First-principles data

CsPdF6 in R-3m, no. 166, substitutional Cu impurity at the Pd site, sublattice concentration 1/8 | r2SCAN | a-axis lattice constant: 7.926 angstrom | lattice parameter c: 7.885 angstrom | mean distance between the dopant and its 6 nearest neighbours: 1.761 angstrom | relative change in mean atomic volume: -0.176 %